{"formula": "KLiTa2O6", "sg": "Fm-3m", "xc": "BLYP", "formation energy [eV per atom]": -2.76}